When the gas-phase reaction SbH2F → SbH + HF is calculated with transition-state theory on CCSD(T)//PBE0-D3(BJ) (remark: not checked against measurements; the products need a change of spin), the log10 of the high-pressure rate constant in s⁻¹ (200 °C) is -11.2, the log10 of the high-pressure rate constant in s⁻¹ (300 °C) is -6.8 and the log10 of the high-pressure rate constant in s⁻¹ (400 °C) is -3.8.

We ran transition-state theory on CCSD(T)//PBE0-D3(BJ) on the gas-phase reaction SiCl3(NEt2) → SiHCl3 + EtN=CHMe (remark: not checked against measurements) and found that its log10 of the high-pressure rate constant in s⁻¹ (200 °C) is -19.4, its log10 of the high-pressure rate constant in s⁻¹ (300 °C) is -13.7 and its log10 of the high-pressure rate constant in s⁻¹ (400 °C) is -9.7.